Simulation summary

Measurements on TiGeTe6 (monoclinic) find a density of 6.39 g/cm³ (single crystal, 113 K, X-ray density). With r2SCAN+rVV10, we obtain for TiGeTe6 (C2/m) a density ρ of 5.91 g cm⁻³ and an E_coh of 3.32 eV atom⁻¹. With r²SCAN, we obtain for monoclinic KRb₂POS₃ (Cm, no. 8) a density ρ of 2.74 g cm⁻³ and an E_coh of 3.64 eV atom⁻¹. Calculations on orthorhombic AuLiCs₂O₂ (Fmmm, no. 69) with r²SCAN yield a density ρ of 5.44 g cm⁻³, an E_hull (compound itself excluded from the hull) of 44 meV per atom and an E_coh of 3.26 eV atom⁻¹. Measurements on FeMo2B2 (P4/mbm) find a density of 8.441 g/cm³. With r²SCAN, we obtain for tetragonal FeMo₂B₂ (P4/mbm, no. 127) a density ρ of 8.50 g cm⁻³, an E_hull (compound itself excluded from the hull) of -31 meV per atom, an E_coh of 6.11 eV atom⁻¹ and a DOS at the Fermi level of 0.38 per eV per atom. With r²SCAN, we obtain for tetragonal Cu₂SmBaO₅ (P4/mmm, no. 123) a density ρ of 7.19 g cm⁻³, an E_hull (compound itself excluded from the hull) of 11 meV per atom and a DOS at the Fermi level of 0.05 per eV per atom. Calculations on AuPb2 (Fm-3m) with r²SCAN yield a density ρ of 11.98 g cm⁻³, an E_hull (compound itself excluded from the hull) of 31 meV per atom, an E_coh of 3.07 eV atom⁻¹ and a DOS at the Fermi level of 0.65 per eV per atom. Calculations on tetragonal Ga₂BeO₄ (I-42d, no. 122) with r²SCAN yield a density ρ of 5.02 g cm⁻³, an E_hull (compound itself excluded from the hull) of 43 meV per atom and an E_coh of 5.28 eV atom⁻¹. Calculations on Y2GeB2 (Cmmm) with r²SCAN yield a density ρ of 5.35 g cm⁻³, an E_hull (compound itself excluded from the hull) of 219 meV per atom, an E_coh of 5.51 eV atom⁻¹ and a DOS at the Fermi level of 0.46 per eV per atom. Calculations on cubic OsV₂Ta (F-43m, no. 216) with r²SCAN yield a density ρ of 13.53 g cm⁻³, an E_hull (compound itself excluded from the hull) of 50 meV per atom, an E_coh of 6.71 eV atom⁻¹ and a DOS at the Fermi level of 0.50 per eV per atom. Experiment gives AlSi2O6H (P-1) a density of 2.75 g/cm³ (pyrophyllite). Calculations on pyrophyllite-1Tc (AlSi₂O₆H) with r2SCAN+rVV10 yield a density ρ of 2.88 g cm⁻³, an E_hull (compound itself excluded from the hull) of 4 meV per atom and an E_coh of 6.13 eV atom⁻¹. Calculations on cubic CuNaK₂F₆ (Fm-3m, no. 225) with r²SCAN yield a density ρ of 3.37 g cm⁻³, an E_hull (compound itself excluded from the hull) of -45 meV per atom and an E_coh of 3.80 eV atom⁻¹. Calculations on orthorhombic CrLi₂O₃ (Cmc2₁, no. 36) with r2SCAN+U yield a density ρ of 2.98 g cm⁻³ and an E_hull (compound itself excluded from the hull) of 78 meV per atom. Calculations on tetragonal Sn₂Li₂Ge (P4/mbm, no. 127) with r²SCAN yield a density ρ of 5.15 g cm⁻³, an E_hull (compound itself excluded from the hull) of 199 meV per atom, an E_coh of 2.77 eV atom⁻¹ and a DOS at the Fermi level of 0.30 per eV per atom. With r²SCAN, we obtain for triclinic Tl₈B₂Se₆BrCl (P1, no. 1) a density ρ of 6.95 g cm⁻³, an E_hull (compound itself excluded from the hull) of 26 meV per atom and an E_coh of 3.13 eV atom⁻¹. Calculations on rhombohedral Zr₂Hf₂B₂Cl₃ (R3m, no. 160) with optB86b-vdW yield a density ρ of 6.90 g cm⁻³ and a DOS at the Fermi level of 0.39 per eV per atom. With r²SCAN, we obtain for LiTlHfTe3 (Cmcm) a density ρ of 7.24 g cm⁻³, an E_hull (compound itself excluded from the hull) of 26 meV per atom and an E_coh of 3.67 eV atom⁻¹. Measurements on V2O5 (Pmmn) find a density of 3.357 g/cm³ and a cohesive energy of 5.68 eV per atom (atomization enthalpy at 298 K, from measured heats, thermochemical cycle). Calculations on high-pressure delta-V₂O₅ with r²SCAN yield a density ρ of 4.23 g cm⁻³, an E_hull (compound itself excluded from the hull) of 47 meV per atom and an E_coh of 5.79 eV atom⁻¹. Calculations on orthorhombic SrSiS₃ (Cmce, no. 64) with r2SCAN+rVV10 yield a density ρ of 2.75 g cm⁻³, an E_hull (compound itself excluded from the hull) of 23 meV per atom and an E_coh of 4.69 eV atom⁻¹. Calculations on trigonal Y₃ZrC₂H₄ (P-3m1, no. 164) with r²SCAN yield a density ρ of 4.96 g cm⁻³, an E_hull (compound itself excluded from the hull) of 52 meV per atom, an E_coh of 4.99 eV atom⁻¹ and a DOS at the Fermi level of 0.23 per eV per atom. With r²SCAN, we obtain for cubic AgBaH₃ (Pm-3m, no. 221) a density ρ of 5.95 g cm⁻³, an E_coh of 2.73 eV atom⁻¹ and a DOS at the Fermi level of 0.037 per eV per atom. With r²SCAN, we obtain for tetragonal GaGe₃Si₆ (I-4m2, no. 119) (NSP calculation) a density ρ of 3.58 g cm⁻³, an E_coh of 4.21 eV atom⁻¹ and a DOS at the Fermi level of 0.11 per eV per atom. As measured, GaCuO2 (R-3m) has a density of 6.034 g/cm³ (X-ray). Calculations on delafossite GaCuO₂ with r²SCAN yield a density ρ of 6.30 g cm⁻³, an E_hull (compound itself excluded from the hull) of -16 meV per atom and an E_coh of 4.61 eV atom⁻¹. Calculations on Tc4O11F6 (P-1) with r2SCAN+rVV10 yield a density ρ of 4.24 g cm⁻³, an E_hull (compound itself excluded from the hull) of 19 meV per atom and an E_coh of 4.69 eV atom⁻¹. Experiment gives IrSbAs (P21/c) a density of 11.04 g/cm³ (arsenopyrite, 298 K). With r²SCAN, we obtain for monoclinic IrSbAs (P2₁/c, no. 14) a density ρ of 10.81 g cm⁻³, an E_hull (compound itself excluded from the hull) of -30 meV per atom and an E_coh of 4.70 eV atom⁻¹.